compound & system & theory & remark & decimal log of the ratio of uptake rates on TiN(100) and on SiO₂ at 350 °C \\
\hline
bare TiN(100) versus amorphous SiO2 with 4.1 OH per nm² & initial uptake of bis(cyclopentadienyl)dihydridomolybdenum after the inhibitor aniline (100 Pa; a full layer wherever it stays), precursor at 10 Pa & transition-state theory on optB88-vdW//r2SCAN+rVV10 (no better than guessing on published processes) & r2SCAN+rVV10 missed its lab check on sticking probabilities; first steps on ideal surfaces, not a film's selectivity; one patch of a glass that a learned potential made; the slab has a lower form; this approach missed its lab check on selectivity; uptake on SiO2 may be too high; uptake on TiN(100) is rough & -32.3 \\